{"compound": "K3Na2SnP3", "space_group": "Cmce", "system": "P-site vacancy, 16g site at (0.16, 0.22, 0.6)", "method": "DD-RSH-CAM", "remark": "further charges may be stable", "transition level above valence band (+2/+1) [eV]": 0.31, "transition level below conduction band (+2/+1) [eV]": 1.95, "transition level above valence band (+1/0) [eV]": 1.76, "transition level below conduction band (+1/0) [eV]": 0.50}
{"compound": "tetragonal tin monoxide", "system": "Y substituting for Sn next to Ga substituting for Sn", "method": "HSE", "transition level above valence band (+2/0) [eV]": 0.32, "transition level below conduction band (+2/0) [eV]": 0.29}